First-principles data

At the scalar-relativistic Hartree-Fock level, the isolated neutral Si–Au diatomic system (lowest-energy electronic solution found, head-on encounter, energy as E<sub>CM</sub>) (remark: not checked against measurements) shows a distance of closest approach at 1 eV of 1.853 angstrom, a distance of closest approach at 3 eV of 1.746 angstrom, a distance of closest approach at 10 eV of 1.543 angstrom, a distance of closest approach at 30 eV of 1.315 angstrom, a distance of closest approach at 100 eV of 1.053 angstrom and a distance of closest approach at 300 eV of 0.820 angstrom. According to scalar-relativistic PBE0, an isolated pair of neutral S and Ar atoms (lowest electronic state found, head-on collision, by centre-of-mass energy) (remark: not checked against measurements) has a distance of closest approach at 1000 eV of 0.4396 angstrom and a distance of closest approach at 3000 eV of 0.2778 angstrom. According to scalar-relativistic LDA, the isolated neutral Mo–Pt diatomic system (lowest-energy electronic solution found, head-on encounter, energy as E<sub>CM</sub>) (remark: not checked against measurements) has a distance of closest approach at 300 eV of 0.956 angstrom, a distance of closest approach at 1000 eV of 0.726 angstrom and a distance of closest approach at 3000 eV of 0.532 angstrom. According to scalar-relativistic MP2, the isolated neutral Tc–Sb diatomic system (lowest-energy electronic solution found, head-on encounter, energy as E<sub>CM</sub>) (remark: not checked against measurements; less sure, as one determinant describes the pair poorly) has a distance of closest approach at 30 eV of 1.501 angstrom. At the scalar-relativistic ωB97M-V level, the isolated neutral He–Nb diatomic system (lowest-energy electronic solution found, head-on encounter, energy as E<sub>CM</sub>) (remark: not checked against measurements) shows a distance of closest approach at 1 eV of 1.612 angstrom, a distance of closest approach at 3 eV of 1.406 angstrom, a distance of closest approach at 10 eV of 1.156 angstrom, a distance of closest approach at 30 eV of 0.903 angstrom, a distance of closest approach at 100 eV of 0.639 angstrom and a distance of closest approach at 300 eV of 0.4422 angstrom. According to scalar-relativistic MP2, the isolated neutral Cl–Se diatomic system (lowest-energy electronic solution found, head-on encounter, energy as E<sub>CM</sub>) (remark: not checked against measurements) has a distance of closest approach at 1 eV of 1.678 angstrom, a distance of closest approach at 3 eV of 1.610 angstrom, a distance of closest approach at 10 eV of 1.464 angstrom, a distance of closest approach at 30 eV of 1.271 angstrom, a distance of closest approach at 100 eV of 1.010 angstrom and a distance of closest approach at 300 eV of 0.748 angstrom. At the scalar-relativistic MP2 level, the isolated neutral Mo–Lu diatomic system (lowest-energy electronic solution found, head-on encounter, energy as E<sub>CM</sub>) (remark: not checked against measurements; less sure, as one determinant describes the pair poorly; far from CCSD(T), as second order isn't enough) shows a distance of closest approach at 3 eV of 1.715 angstrom. At the scalar-relativistic MP2 level, an isolated pair of neutral Be and P atoms (lowest electronic state found, head-on collision, by centre-of-mass energy) (remark: not checked against measurements) shows a distance of closest approach at 1 eV of 1.524 angstrom, a distance of closest approach at 3 eV of 1.417 angstrom, a distance of closest approach at 10 eV of 1.197 angstrom, a distance of closest approach at 30 eV of 0.923 angstrom, a distance of closest approach at 100 eV of 0.627 angstrom and a distance of closest approach at 300 eV of 0.429 angstrom. According to scalar-relativistic LDA, the isolated neutral He–Os diatomic system (lowest-energy electronic solution found, head-on encounter, energy as E<sub>CM</sub>) (remark: not checked against measurements) has a distance of closest approach at 300 eV of 0.4728 angstrom, a distance of closest approach at 1000 eV of 0.3001 angstrom and a distance of closest approach at 3000 eV of 0.1841 angstrom. According to scalar-relativistic Hartree-Fock, the isolated neutral O–Hf diatomic system (lowest-energy electronic solution found, head-on encounter, energy as E<sub>CM</sub>) (remark: not checked against measurements; lacks spin-orbit coupling, which matters here) has a distance of closest approach at 1 eV of 1.370 angstrom, a distance of closest approach at 3 eV of 1.329 angstrom, a distance of closest approach at 10 eV of 1.228 angstrom, a distance of closest approach at 30 eV of 1.075 angstrom and a distance of closest approach at 100 eV of 0.865 angstrom. At the scalar-relativistic ωB97M-V level, an isolated pair of neutral Sn and Re atoms (lowest electronic state found, head-on collision, by centre-of-mass energy) (remark: not checked against measurements) shows a distance of closest approach at 300 eV of 0.991 angstrom, a distance of closest approach at 1000 eV of 0.745 angstrom and a distance of closest approach at 3000 eV of 0.549 angstrom. At the scalar-relativistic ωB97M-V level, the isolated neutral Na–Re diatomic system (lowest-energy electronic solution found, head-on encounter, energy as E<sub>CM</sub>) (remark: not checked against measurements) shows a distance of closest approach at 300 eV of 0.745 angstrom, a distance of closest approach at 1000 eV of 0.530 angstrom and a distance of closest approach at 3000 eV of 0.3641 angstrom. At the scalar-relativistic MP2 level, the isolated neutral Ru–I diatomic system (lowest-energy electronic solution found, head-on encounter, energy as E<sub>CM</sub>) (remark: not checked against measurements) shows a distance of closest approach at 1 eV of 1.936 angstrom, a distance of closest approach at 3 eV of 1.860 angstrom, a distance of closest approach at 10 eV of 1.700 angstrom, a distance of closest approach at 30 eV of 1.491 angstrom, a distance of closest approach at 100 eV of 1.227 angstrom and a distance of closest approach at 300 eV of 0.973 angstrom. At the scalar-relativistic Hartree-Fock level, the isolated neutral Ca–Ba diatomic system (lowest-energy electronic solution found, head-on encounter, energy as E<sub>CM</sub>) (remark: not checked against measurements) shows a distance of closest approach at 1 eV of 3.089 angstrom, a distance of closest approach at 3 eV of 2.491 angstrom, a distance of closest approach at 10 eV of 1.989 angstrom, a distance of closest approach at 30 eV of 1.592 angstrom, a distance of closest approach at 100 eV of 1.192 angstrom and a distance of closest approach at 300 eV of 0.889 angstrom. According to scalar-relativistic MP2, the isolated neutral Sc–Lu diatomic system (lowest-energy electronic solution found, head-on encounter, energy as E<sub>CM</sub>) (remark: not checked against measurements) has a distance of closest approach at 1 eV of 1.976 angstrom, a distance of closest approach at 3 eV of 1.810 angstrom, a distance of closest approach at 100 eV of 1.054 angstrom, a distance of closest approach at 300 eV of 0.830 angstrom and a distance of closest approach at 1000 eV of 0.606 angstrom. According to scalar-relativistic MP2, an isolated pair of neutral Mn and Ba atoms (lowest electronic state found, head-on collision, by centre-of-mass energy) (remark: not checked against measurements) has a distance of closest approach at 100 eV of 1.091 angstrom, a distance of closest approach at 300 eV of 0.861 angstrom, a distance of closest approach at 1000 eV of 0.621 angstrom and a distance of closest approach at 3000 eV of 0.4459 angstrom.